* tetragonal YAg₂ (I4/mmm, #139): rSCAN near-Fermi-level density of states (DOS, window half-width ≈ 0.2 eV) 0.377 states/eV per atom, average band velocity magnitude at E_F 6.073 10⁵ m/s
* tetragonal MoZrN₂ (P4/nmm, #129): WC near-Fermi-level density of states (DOS, window half-width ≈ 0.2 eV) 0.665 states/eV per atom
* CsCl-type RuGa: r2SCAN near-Fermi-level density of states (DOS, window half-width ≈ 0.2 eV) 0.835 states/eV per atom, average band velocity magnitude at E_F 5.084 10⁵ m/s, orientationally averaged unscreened plasma frequency 7.606 eV, bulk resistivity × MFP, directional mean 5.827 10⁻¹⁶ Ω m²
* rhombohedral Sb (R-3m), -2% biaxial strain in the (10-10) plane: PBEsol (remark: doubtful) near-Fermi-level density of states (DOS, window half-width ≈ 0.2 eV) 0.109 states/eV per atom, bulk resistivity × MFP, directional mean 48.52 10⁻¹⁶ Ω m²
* YB6 (Pm-3m), at 10 GPa: PBE near-Fermi-level density of states (DOS, window half-width ≈ 0.2 eV) 0.115 states/eV per atom
* α-tungsten monoboride: PBE near-Fermi-level density of states (DOS, window half-width ≈ 0.2 eV) 0.314 states/eV per atom
* rutile rhodium dioxide, at 6 GPa: PBEsol near-Fermi-level density of states (DOS, window half-width ≈ 0.2 eV) 0.579 states/eV per atom, orientationally averaged unscreened plasma frequency 3.833 eV, Drude ħω_p (ab-plane component) 4.017 eV, bare c-axis plasma frequency ω_p,c 3.436 eV, bulk resistivity × MFP, directional mean 10.82 10⁻¹⁶ Ω m², basal-plane resistivity scaling figure of merit (ρ_0λ) 10.37 10⁻¹⁶ Ω m²
* cubic TiAu₂Al (Fm-3m, #225): r2SCAN near-Fermi-level density of states (DOS, window half-width ≈ 0.2 eV) 0.456 states/eV per atom, average band velocity magnitude at E_F 4.921 10⁵ m/s
* Ag3OI (Pm-3m): r2SCAN near-Fermi-level density of states (DOS, window half-width ≈ 0.2 eV) 0.164 states/eV per atom
* NiAs-type SnCu: PBEsol near-Fermi-level density of states (DOS, window half-width ≈ 0.2 eV) 0.329 states/eV per atom, average band velocity magnitude at E_F 11.60 10⁵ m/s, modulus of rigidity (Hill average) 39.47 GPa, E_VRH 103.5 GPa, elastic modulus C11 132.7 GPa, elastic modulus C12 84.11 GPa
* hexagonal Ta₂MoN₃ (P-6, #174): rVV10 near-Fermi-level density of states (DOS, window half-width ≈ 0.2 eV) 0.453 states/eV per atom
* orthorhombic nickel monoboride (Cmcm, #63), (001) plane strained biaxially by +1%: LDA (VWN) near-Fermi-level density of states (DOS, window half-width ≈ 0.2 eV) 0.290 states/eV per atom, average band velocity magnitude at E_F 4.478 10⁵ m/s
* Ti₂InN MAX phase: r2SCAN near-Fermi-level density of states (DOS, window half-width ≈ 0.2 eV) 0.537 states/eV per atom
* SrCu2Ge2 (I4/mmm): LDA near-Fermi-level density of states (DOS, window half-width ≈ 0.2 eV) 0.321 states/eV per atom
* B2 AuZn (Pm-3m), at 20 GPa: PBEsol near-Fermi-level density of states (DOS, window half-width ≈ 0.2 eV) 0.223 states/eV per atom, average band velocity magnitude at E_F 14.76 10⁵ m/s, orientationally averaged unscreened plasma frequency 9.877 eV, bulk resistivity × MFP, directional mean 7.684 10⁻¹⁶ Ω m²
* B2 AgCd, uniaxial [111] strain of +1.2%: LDA near-Fermi-level density of states (DOS, window half-width ≈ 0.2 eV) 0.251 states/eV per atom, average band velocity magnitude at E_F 15.56 10⁵ m/s, orientationally averaged unscreened plasma frequency 9.497 eV, Drude ħω_p (ab-plane component) 9.467 eV, bare c-axis plasma frequency ω_p,c 9.558 eV, bulk resistivity × MFP, directional mean 8.653 10⁻¹⁶ Ω m²